Q: What does DD-RSH-CAM give for Cl on Te's site in BiSbTe3 [P2/m] (an ordered alloy, on the 1e site with 2 Sb + 4 Bi neighbours at a mean 3.23 Å) (remark: a further charge may be stable; this method missed its lab check)?
A: The highest stable charge state is 1 e and the minimum stable charge q_min is 0.00 e.